DFT results

1. monoclinic Li$_4$Ag$_4$SeS$_3$ (Cm): DFT (r2SCAN) mean distance from S to its 7 nearest neighbours 2.512 Å, mean distance from Se to its 7 nearest neighbours 2.606 Å